layered hexagonal GaN alloyed with Be and Hf (4.17% and 4.17% of the cation sublattice, respectively), flat layers imposed, stress-free, one quasi-random Ga44Be2Hf2N48 cell by r²SCAN (remark: not checked against measurements) → a-axis lattice constant 3.298 Å, unit-cell dimension along the c axis 4.773 Å